Simulation summary

Formula, Symmetry, Method, Formation energy [eV/atom]
Cs₃RbPd₂H₈, No. 81, r2SCAN, -0.35